Calculated properties

product complex of the gas-phase ligand exchange Ir(C2H4)2Cp + Al(CH3)3 → Ir(C2H4)2(CH3) + Al(CH3)2Cp, multiplicity: singlet
functional: PW6B95-D3(BJ)//ωB97X-D3(BJ)
remark: not checked against measurements
H_rel (298 K, separated reactants as zero): 18.0 kJ/mol

amorphous oxide of In and Ga in the atomic ratio 1:1, O atom (neighbours Ga at 1.87 Å (which has 4 O), Ga at 1.94 Å (5 O), In at 2.23 Å (7 O), In at 2.29 Å (6 O)), non-defective cell, melt-quench realization 4, spectrum broadened by 1 eV, photon energies calibrated using the experimental ZnO peak
functional: r2SCAN with a full core hole
remark: such values missed their lab check; a learned potential made the glass
photon energy at which the O K-edge absorption cross section first reaches 0.25 Mb: 532.88 eV
intensity-weighted mean energy of the O K-edge absorption (528–548 eV): 538.55 eV
photon energy of the 1st of 2 absorption maxima at the oxygen K edge: 534.4 eV
E_peak (O K-edge XAS, 2nd of 2 peaks): 538.0 eV

gas-phase dissociative electron attachment e⁻ + Ti(MeCp)F3 → TiF3⁻ + MeCp
functional: ωB97M-V//ωB97X-D3(BJ)
remark: not checked against measurements
0 K thermochemical limit for the reaction: 1.94 eV

4H-SiC in P63mc, B on C's site next to interstitial O, 4H polytype, charge +2, spin 1/2, on the quasi-cubic site of C, about Cs symmetry, nucleus: Si with 4 C at 1.88 to 1.90 Å, 2.91 Å from the atom with the most spin
functional: r2SCAN on HSE06 geometries
remark: the isotropic part lacks core polarization
Fermi-contact hyperfine coupling a for silicon-29: 5.59 MHz
anisotropic ²⁹Si hyperfine constant b (A∥ = a + 2b): -2.25 MHz

near-interface interstitial H atom in the Al2O3-on-GaN(0001) stack, 0.8 Å into GaN from interface 2, N face (000-1) of GaN against Al2O3, bonded to 1 N at charge +1 and to 3 Al at charge -1
functional: HSE06
remark: one site in one model; the H stays a proton, with its electrons on the stack's own atoms
M_tot (spin) for charge state 0: 1 μ_B
d(H–N), shortest bond of the H atom, q = 0: 1.033 Å
IAO partial charge on H (charge state 0): 0.21 e
Hirshfeld spin moment of the Ga atom carrying the most spin, charge state 0: 0.31 μ_B

acid–base equilibrium [Ru(C4H5O6)(H2O)4]²⁺ ⇌ H⁺ + [Ru(C4H4O6)(H2O)4]⁺ in aqueous medium, ligand, in any protonation state: L-tartrate
functional: PBE0-D3(BJ)/SMD//B3LYP-D4 with 12 explicit outer waters
remark: the same calculation in ωB97M-V/SMD missed its lab check; the method's mean absolute error on like measurements is 2.2 log units
dissociation constant (pKa, 25 °C): -2.2

gas-phase dissociative ionization e⁻ + NiCl2(NMe3) → NiCl2⁺ + NMe3 + 2 e⁻
functional: PBE0-D3(BJ)//ωB97X-D3(BJ)
remark: not checked against measurements; a ground state's spin is unsure
0 K thermochemical limit for the reaction: 12.62 eV

amorphous InGaZnO4 of low density (4.75 g/cm³), In atom (bonded to 5 O; 3.69 Å from the defect) at interstitial H (charge +1; as a hydroxyl; nearest metals Ga at 2.4 Å, Ga at 2.6 Å, Zn at 2.7 Å, Zn at 2.9 Å and In at 3.2 Å)
functional: r²SCAN
remark: not checked against measurements; a learned potential made the glass; without the cell's charged background, about 0.2 eV higher per unit of positive charge; with the core hole its sign may differ
initial-state indium 1s core-electron binding energy minus its mean value in the film without defects: 0.25 eV
initial-state indium 1s core-electron binding energy minus that of the same atom without the defect: 0.14 eV

CH3C(CH2)CH2 adspecies on the Si termination of tetragonal MoSi2(112)
functional: RPBE//rev-vdW-DF2
remark: the same calculation in rev-vdW-DF2 missed its lab check
E_f (vs. CH4(g), H2(g)): 3.74 eV

pseudomorphic Rh on Ni(100)
functional: r2SCAN+rVV10
biaxial misfit strain relative to the film's own fcc (100) plane (tensile positive): -8.5 %

the gas-phase dissociation InMe2(OAc) → InMe2 + OAc
functional: PBE0-D3(BJ)//ωB97X-D3(BJ)
remark: not checked against measurements
dissociation energy at 0 K: 4.34 eV

the reactant complex of the gas-phase reaction MoCl5 + Si(OH)2(OSiH3)2 → Mo(OSi(OH)(OSiH3)2)Cl4 + HCl, doublet; second reactant: a molecular model of a geminal silanol; surface modeled: silica
functional: PW6B95-D3(BJ)//ωB97X-D3(BJ)
remark: not checked against measurements
H_rel (298 K, separated reactants as zero): -75.4 kJ/mol

alpha-quartz SiO2 in P3221, trigonal, pair made of a phosphorus-for-silicon substitution and a magnesium-for-silicon substitution, charge 0, spin 1/2, about C1 symmetry, nucleus: P with 4 O at 1.48 to 1.55 Å, part of the defect, 4.16 Å from the atom with the most spin
functional: DD-PBE0 on HSE06 geometries
remark: HSE06, which gave the structure, may spread the hole too far
spin density integrated over the atom's Voronoi cell: 0.000 electrons

loss of one H atom from adsorbed AlH(CH3)2I to the surface, forming Al(CH3)2I* and H*, on Al-terminated CuAl2(001) (θ phase)
functional: optB88-vdW//rev-vdW-DF2
remark: the same calculation in rev-vdW-DF2 missed its lab check
transition-state energy relative to the adsorbed reactant: 0.41 eV

interstitial hydrogen in amorphous gallium zinc oxide (Ga:Zn = 1:1), q = +1, hydroxyl site: O coordinated by Zn (2.04 Å), Zn (2.08 Å), Zn (2.15 Å), next O 2.01 Å away from H
functional: r²SCAN
remark: a learned potential made the glass; this method's wavenumbers just missed their lab check
harmonic O–H bond-stretching wavenumber: 3444 cm^-1
R_O-H: 0.983 Å
Bader charge of H: 0.61 e

technetium–lutetium neutral-atom pair in isolation, lowest-energy state found, with respect to the isolated atoms
functional: scalar-relativistic r2SCAN
remark: not checked against measurements; r2SCAN's free Tc atom has a configuration that isn't the lowest in CCSD(T)
interaction potential at an internuclear distance of 1.8 Å: 0.155 eV
interaction potential at an internuclear distance of 2 Å: -2.007 eV